Calculated properties

Within DD-r2SCAN + one-dimensional multiphonon theory with HSE06 coupling, Sn on Ga's site next to interstitial H in InGaZnO4 (space group P2/m) (with its cations ordered, net spin 1 μB at charge +1 and 0 μB at charge 0, in a metastable form at charge +1) (remark: one charge is never the lowest (negative U); the pair isn't bound at some charges; one vibration describes it poorly; other routes probably dominate; such values missed their lab check badly, and real capture can be far faster) is found to have a hole trapping cross-section at 300 K, direct multiphonon mechanism, trap charge 0 before capture of 6.3e-18 cm².